First-principles data

1. TlHgBr2F (space group P21/m): r2SCAN+rVV10 shifted to the HSE06 gap direct absorption edge (α = 1 μm⁻¹) 3.29 eV, calculated onset energy in excess of the band gap E_g 0.27 eV, direct absorption edge (α = 10 μm⁻¹) 3.45 eV, 589 nm absorption coefficient due to k-conserving transitions 0.00 per μm, limiting efficiency of a 0.5-micrometre-thick solar cell based on the direct absorption spectrum 2.2 %
2. Ba2In2O5 (space group C2/m): r2SCAN shifted to the HSE06 gap direct absorption edge (α = 1 μm⁻¹) 3.36 eV, calculated onset energy in excess of the band gap E_g 0.19 eV, direct absorption edge (α = 10 μm⁻¹) 4.26 eV, 589 nm absorption coefficient due to k-conserving transitions 0.00 per μm, limiting efficiency of a 0.5-micrometre-thick solar cell based on the direct absorption spectrum 1.8 %
3. Ba₂As₆O₁₁ (space group P1̄): r2SCAN shifted to the HSE06 gap direct absorption edge (α = 1 μm⁻¹) 4.59 eV, calculated onset energy in excess of the band gap E_g 0.10 eV, direct absorption edge (α = 10 μm⁻¹) 4.93 eV, 589 nm absorption coefficient due to k-conserving transitions 0.00 per μm, limiting efficiency of a 0.5-micrometre-thick solar cell based on the direct absorption spectrum 0.0 %
4. Pm₂O₂(CO₃) (space group Cmcm): r2SCAN shifted to the HSE06 gap (remark: 4f levels left out) direct absorption edge (α = 1 μm⁻¹) 6.06 eV, calculated onset energy in excess of the band gap E_g 0.43 eV, direct absorption edge (α = 10 μm⁻¹) 6.86 eV, 589 nm absorption coefficient due to k-conserving transitions 0.00 per μm, limiting efficiency of a 0.5-micrometre-thick solar cell based on the direct absorption spectrum 0.0 %
5. C₂₂H₂₄O₁₆Pr₂ (space group P1̄): r2SCAN+rVV10 shifted to the HSE06 gap (remark: 4f levels left out) direct absorption edge (α = 1 μm⁻¹) 4.68 eV, calculated onset energy in excess of the band gap E_g 0.09 eV, direct absorption edge (α = 10 μm⁻¹) 4.68 eV, 589 nm absorption coefficient due to k-conserving transitions 0.00 per μm, limiting efficiency of a 0.5-micrometre-thick solar cell based on the direct absorption spectrum 0.0 %
6. C₁₃H₁₆O₄ (space group P2₁): r2SCAN+rVV10 shifted to the HSE06 gap direct absorption edge (α = 1 μm⁻¹) 5.60 eV, calculated onset energy in excess of the band gap E_g 0.07 eV, direct absorption edge (α = 10 μm⁻¹) 5.67 eV, 589 nm absorption coefficient due to k-conserving transitions 0.00 per μm, limiting efficiency of a 0.5-micrometre-thick solar cell based on the direct absorption spectrum 0.0 %
7. C₇H₁₃N₃O₅ (space group P2₁): r2SCAN+rVV10 shifted to the HSE06 gap direct absorption edge (α = 1 μm⁻¹) 5.58 eV, calculated onset energy in excess of the band gap E_g 0.11 eV, direct absorption edge (α = 10 μm⁻¹) 6.61 eV, 589 nm absorption coefficient due to k-conserving transitions 0.00 per μm, limiting efficiency of a 0.5-micrometre-thick solar cell based on the direct absorption spectrum 0.0 %
8. RbHgMnCl₅ (space group C2/c): r2SCAN+U+rVV10 shifted to the HSE06 gap direct absorption edge (α = 1 μm⁻¹) 3.32 eV, calculated onset energy in excess of the band gap E_g 0.28 eV, direct absorption edge (α = 10 μm⁻¹) 3.82 eV, 589 nm absorption coefficient due to k-conserving transitions 0.00 per μm, limiting efficiency of a 0.5-micrometre-thick solar cell based on the direct absorption spectrum 2.0 %
9. C₇H₁₇EuO₁₁ (space group P1̄): r2SCAN+rVV10 shifted to the HSE06 gap direct absorption edge (α = 1 μm⁻¹) 3.17 eV, calculated onset energy in excess of the band gap E_g 0.00 eV, direct absorption edge (α = 10 μm⁻¹) 3.20 eV, 589 nm absorption coefficient due to k-conserving transitions 0.00 per μm, limiting efficiency of a 0.5-micrometre-thick solar cell based on the direct absorption spectrum 2.9 %
10. NaGdHgF6 (space group P3): r2SCAN shifted to the HSE06 gap direct absorption edge (α = 1 μm⁻¹) 5.91 eV, calculated onset energy in excess of the band gap E_g 0.52 eV, direct absorption edge (α = 10 μm⁻¹) 6.30 eV, 589 nm absorption coefficient due to k-conserving transitions 0.00 per μm, limiting efficiency of a 0.5-micrometre-thick solar cell based on the direct absorption spectrum 0.0 %
11. CuS₃O₉ (space group Cc): r2SCAN shifted to the HSE06 gap direct absorption edge (α = 1 μm⁻¹) 3.95 eV, calculated onset energy in excess of the band gap E_g 0.02 eV, direct absorption edge (α = 10 μm⁻¹) 4.33 eV, 589 nm absorption coefficient due to k-conserving transitions 0.00 per μm, limiting efficiency of a 0.5-micrometre-thick solar cell based on the direct absorption spectrum 0.0 %
12. C₈H₁₂Cu₂O₈P₂ (space group P2₁/c): r2SCAN+rVV10 shifted to the HSE06 gap direct absorption edge (α = 1 μm⁻¹) 3.05 eV, calculated onset energy in excess of the band gap E_g 0.05 eV, direct absorption edge (α = 10 μm⁻¹) 5.52 eV, 589 nm absorption coefficient due to k-conserving transitions 0.00 per μm, limiting efficiency of a 0.5-micrometre-thick solar cell based on the direct absorption spectrum 3.9 %
13. Li₂MnS₂ (space group Ibam): r2SCAN shifted to the HSE06 gap direct absorption edge (α = 1 μm⁻¹) 3.92 eV, calculated onset energy in excess of the band gap E_g 0.25 eV, direct absorption edge (α = 10 μm⁻¹) 3.93 eV, 589 nm absorption coefficient due to k-conserving transitions 0.00 per μm, limiting efficiency of a 0.5-micrometre-thick solar cell based on the direct absorption spectrum 0.1 %
14. C₁₂H₁₁Cl₂N₅O₂ (space group P1̄): r2SCAN+rVV10 shifted to the HSE06 gap direct absorption edge (α = 1 μm⁻¹) 3.96 eV, calculated onset energy in excess of the band gap E_g 0.13 eV, direct absorption edge (α = 10 μm⁻¹) 3.96 eV, 589 nm absorption coefficient due to k-conserving transitions 0.00 per μm, limiting efficiency of a 0.5-micrometre-thick solar cell based on the direct absorption spectrum 0.0 %
15. K₃LuGe₂O₇ (space group P6₃/mmc): r2SCAN shifted to the HSE06 gap direct absorption edge (α = 1 μm⁻¹) 5.12 eV, calculated onset energy in excess of the band gap E_g 0.28 eV, direct absorption edge (α = 10 μm⁻¹) 6.45 eV, 589 nm absorption coefficient due to k-conserving transitions 0.00 per μm, limiting efficiency of a 0.5-micrometre-thick solar cell based on the direct absorption spectrum 0.0 %
16. Ba3Fe2ZrO8 (space group P-3m1): r2SCAN+U shifted to the HSE06 gap direct absorption edge (α = 1 μm⁻¹) 4.22 eV, calculated onset energy in excess of the band gap E_g 0.12 eV, direct absorption edge (α = 10 μm⁻¹) 4.78 eV, 589 nm absorption coefficient due to k-conserving transitions 0.00 per μm, limiting efficiency of a 0.5-micrometre-thick solar cell based on the direct absorption spectrum 0.0 %
17. K₂NaErCl₆ (space group P2₁/c): r2SCAN+rVV10 shifted to the HSE06 gap (remark: 4f levels left out) direct absorption edge (α = 1 μm⁻¹) 7.13 eV, calculated onset energy in excess of the band gap E_g 0.03 eV, direct absorption edge (α = 10 μm⁻¹) 7.20 eV, 589 nm absorption coefficient due to k-conserving transitions 0.00 per μm, limiting efficiency of a 0.5-micrometre-thick solar cell based on the direct absorption spectrum 0.0 %
18. K2Li2PbO4 (space group C2/m): r2SCAN shifted to the HSE06 gap direct absorption edge (α = 1 μm⁻¹) 3.29 eV, calculated onset energy in excess of the band gap E_g 0.27 eV, direct absorption edge (α = 10 μm⁻¹) 3.74 eV, 589 nm absorption coefficient due to k-conserving transitions 0.00 per μm, limiting efficiency of a 0.5-micrometre-thick solar cell based on the direct absorption spectrum 2.2 %
19. C₁₃H₁₂N₄O₂S₂ (space group P1̄): r2SCAN+rVV10 shifted to the HSE06 gap direct absorption edge (α = 1 μm⁻¹) 3.92 eV, calculated onset energy in excess of the band gap E_g 0.01 eV, direct absorption edge (α = 10 μm⁻¹) 4.36 eV, 589 nm absorption coefficient due to k-conserving transitions 0.00 per μm, limiting efficiency of a 0.5-micrometre-thick solar cell based on the direct absorption spectrum 0.1 %
20. C₁₄H₁₄N₄O₄Zn (space group Cc): r2SCAN+rVV10 shifted to the HSE06 gap direct absorption edge (α = 1 μm⁻¹) 4.46 eV, calculated onset energy in excess of the band gap E_g 0.12 eV, direct absorption edge (α = 10 μm⁻¹) 4.66 eV, 589 nm absorption coefficient due to k-conserving transitions 0.00 per μm, limiting efficiency of a 0.5-micrometre-thick solar cell based on the direct absorption spectrum 0.0 %
21. Mn3PdO8 (space group R-3m): r2SCAN+U+rVV10 shifted to the HSE06 gap direct absorption edge (α = 1 μm⁻¹) 3.27 eV, calculated onset energy in excess of the band gap E_g 0.24 eV, direct absorption edge (α = 10 μm⁻¹) 3.72 eV, 589 nm absorption coefficient due to k-conserving transitions 0.00 per μm, limiting efficiency of a 0.5-micrometre-thick solar cell based on the direct absorption spectrum 2.5 %
22. ZrMo₂O₈ (zirconium(IV) molybdate) (space group P3̄m1): r2SCAN shifted to the HSE06 gap direct absorption edge (α = 1 μm⁻¹) 4.70 eV, calculated onset energy in excess of the band gap E_g 0.08 eV, direct absorption edge (α = 10 μm⁻¹) 5.11 eV, 589 nm absorption coefficient due to k-conserving transitions 0.00 per μm, limiting efficiency of a 0.5-micrometre-thick solar cell based on the direct absorption spectrum 0.0 %
23. Ga(NH₃)F₃ (space group Aem2): r2SCAN+rVV10 shifted to the HSE06 gap direct absorption edge (α = 1 μm⁻¹) 7.89 eV, calculated onset energy in excess of the band gap E_g 0.21 eV, direct absorption edge (α = 10 μm⁻¹) 8.55 eV, 589 nm absorption coefficient due to k-conserving transitions 0.00 per μm, limiting efficiency of a 0.5-micrometre-thick solar cell based on the direct absorption spectrum 0.0 %
24. Mg₃(TeO₃)₂Br₂ (space group C2/m): r2SCAN+rVV10 shifted to the HSE06 gap direct absorption edge (α = 1 μm⁻¹) 4.69 eV, calculated onset energy in excess of the band gap E_g 0.22 eV, direct absorption edge (α = 10 μm⁻¹) 4.88 eV, 589 nm absorption coefficient due to k-conserving transitions 0.00 per μm, limiting efficiency of a 0.5-micrometre-thick solar cell based on the direct absorption spectrum 0.0 %